DFT results

the reaction Ni(CO)4* → Ni(CO)3* + CO* on Ni-terminated δ-Ni2Si(100) (axes b < a < c) precovered with 22.9 Ni per nm² (1.05 nm² cell) was studied in RPBE//rev-vdW-DF2, where its transition-state energy referenced to the vapor-phase reactant equals -1.05 eV.
Within r2SCAN+rVV10//rev-vdW-DF2, the reaction Ti(CH3)2Cp2* → Ti(CH2)(CH3)Cp2* + H* on Si-terminated C54-TiSi2(111) precovered with 13.2 H per nm² (1.82 nm² cell) (remark: the same calculation in rev-vdW-DF2 missed its lab check on clean surfaces' barriers; the layer has a lower arrangement that the search missed; the barrier may be too high, as the path starts above the reactants' lowest state; the surface itself rearranges; counts from the reactant's rearranged layer; the top may be too high, as its layer is in a higher form than the reactant's; the search may have missed a lower arrangement of the layer; may include a further rebuilding of the surface; only an estimate, as no saddle converged) is found to have a transition-state energy referenced to the vapor-phase reactant of 1.48 eV and a ΔΔE_TS (covered − clean, each vs. gas phase) of 1.71 eV.
CH3CH2OH* decomposition to CH2CH2OH* + H* over Ir(111) in the presence of coadsorbed ethylcyclopentadienyl (EtCp) at 1.9 nm⁻² (1.61 nm² cell) was studied in rev-vdW-DF2 (remark: this method missed its lab check on clean surfaces' barriers; any barrier to entering the layer is left out), where its transition-state energy referenced to the vapor-phase reactant equals 0.19 eV.
Within r2SCAN+rVV10//rev-vdW-DF2, the HCOOH* → HCOO* + H* step on the (10-15) facet of Ru precovered with 0.6 p-cymene per nm² (1.69 nm² cell, cymene: p-cymene) (remark: the same calculation in rev-vdW-DF2 missed its lab check on clean surfaces' barriers; the search may have missed a lower arrangement of the layer; any barrier to entering the layer is left out) is found to have a transition-state energy referenced to the vapor-phase reactant of -1.07 eV.
the reaction Al(Me-amd)(C2H5)2* → Al(C2H5)2* + Me-amd* on Al/Cu-terminated θ-CuAl2(101) (Me-amd: N,N'-dimethylacetamidinate) was studied in RPBE//rev-vdW-DF2, where its transition-state energy referenced to the vapor-phase reactant equals 0.38 eV.
Within RPBE//rev-vdW-DF2, the reaction MoCp(CO)2(NO)* → MoCp(CO)(NO)* + CO* on Mo(110) precovered with 9.1 CO per nm² (1.75 nm² cell) (remark: the barrier may be too high, as the path starts above the reactants' lowest state; any barrier to entering the layer is left out) is found to have a transition-state energy referenced to the vapor-phase reactant of 0.31 eV.
the reaction SiClF3* → SiClF2* + F* on Mo/Si-terminated tetragonal MoSi2(110) was studied in RPBE//rev-vdW-DF2 (remark: DFT didn't follow the whole path), where its transition-state energy referenced to the vapor-phase reactant equals 0.99 eV.
Within rev-vdW-DF2, the reaction Ni(Me-amd)2* → Ni(Me-amd)* + Me-amd* on Al/Ni-terminated NiAl(110) precovered with 2.4 Me-amd per nm² (1.64 nm² cell, Me-amd: N,N'-dimethylacetamidinate) (remark: this method missed its lab check on clean surfaces' barriers; the barrier may be far too high, as the path may not begin at the reactant's lowest pose; the saddle has no imaginary mode on a rigid slab; any barrier to entering the layer is left out) is found to have a transition-state energy referenced to the vapor-phase reactant of -1.07 eV.
Within r2SCAN+rVV10//rev-vdW-DF2, the reaction HF* → F* + H* on Si-terminated NbSi2(10-12) precovered with 16.3 F per nm² (1.53 nm² cell) (remark: the same calculation in rev-vdW-DF2 missed its lab check on clean surfaces' barriers; the layer has a lower arrangement that the search missed; the barrier may be too high, as the path starts above the reactants' lowest state; the surface itself rearranges; the layer rearranges into a higher form than its reference, and a lower one may exist; may include a further rebuilding of the surface) is found to have a transition-state energy referenced to the vapor-phase reactant of 0.96 eV and a ΔΔE_TS (covered − clean, each vs. gas phase) of 1.04 eV.
the splitting of surface-bound SiH2Cl2 into adsorbed SiHCl2 and one hydrogen adatom on the silicon-terminated (112) face of tetragonal WSi2 precovered with 12.9 oxygen atoms per square nanometer (1.24 nm² cell) was studied in optB88-vdW//rev-vdW-DF2 (remark: the same calculation in rev-vdW-DF2 missed its lab check on clean surfaces' barriers; the barrier may be too high, as the path starts above the reactants' lowest state; the surface itself rearranges; the layer rearranges into a higher form than its reference, and a lower one may exist; may include a further rebuilding of the surface), where its transition-state energy referenced to the vapor-phase reactant equals 1.40 eV and its ΔΔE_TS (covered − clean, each vs. gas phase) equals 1.53 eV.
Within RPBE//rev-vdW-DF2, Si3H8* → SiH3SiH2SiH2* + H* on a RuSi(110) slab (CsCl type, Ru/Si-terminated) with a preadsorbed F coverage of 12.3 nm⁻² (0.97 nm² cell) (remark: the layer has a lower arrangement that the search missed; the surface itself rearranges; counts from the reactant's rearranged layer; may include a further rebuilding of the surface; the top lies below the separated reactants or products) is found to have a transition-state energy referenced to the vapor-phase reactant of 0.57 eV.
the reaction Rh(EtCp)(cod)* → Rh(cyclo[C(CHCH3)CHCHCHCH])(cod)* + H* on Rh(111) precovered with 7.6 O per nm² (1.57 nm² cell, cod: 1,5-cyclooctadiene) was studied in RPBE//rev-vdW-DF2 (remark: the layer has a lower arrangement that the search missed; the layer rearranges into a higher form than its reference, and a lower one may exist; the search may have missed a lower arrangement of the layer; any barrier to entering the layer is left out), where its transition-state energy referenced to the vapor-phase reactant equals 2.10 eV.
Within RPBE//rev-vdW-DF2, the elementary step Si2H6* → SiH3SiH2* + H* on the Si termination of TaSi2(10-12) at 7.9 nm⁻² Br precoverage (1.53 nm² cell) (remark: the layer has a lower arrangement that the search missed; the saddle has no imaginary mode on a rigid slab; the surface itself rearranges; the layer rearranges into a higher form than its reference, and a lower one may exist; may include a further rebuilding of the surface; DFT didn't follow the whole path) is found to have a transition-state energy referenced to the vapor-phase reactant of 2.13 eV.
Within r2SCAN+rVV10//rev-vdW-DF2, the reaction SiH3Cl* → SiH2Cl* + H* on Si-terminated PtSi(011) (axes b < a < c) precovered with 3.8 CH3 per nm² (1.58 nm² cell) (remark: the same calculation in rev-vdW-DF2 missed its lab check on clean surfaces' barriers; any barrier to entering the layer is left out) is found to have a transition-state energy referenced to the vapor-phase reactant of -0.20 eV.
the reaction AlH3(N(CH3)3)* → AlH2(N(CH3)3)* + H* on Al/Ir-terminated IrAl(110) precovered with 6.8 Cl per nm² (1.02 nm² cell) was studied in rev-vdW-DF2 (remark: this method missed its lab check on clean surfaces' barriers; the saddle has no imaginary mode on a rigid slab; any barrier to entering the layer is left out), where its transition-state energy referenced to the vapor-phase reactant equals -3.17 eV.
H loss from adsorbed AlH(CH3)2 to give Al(CH3)2* and H* on the Al/Sc termination of Al3Sc(111) after preadsorption of 4.3 N(CH3)2/nm² (1.16 nm² cell) was studied in rev-vdW-DF2 (remark: this method missed its lab check on clean surfaces' barriers; any barrier to entering the layer is left out), where its transition-state energy referenced to the vapor-phase reactant equals -1.35 eV.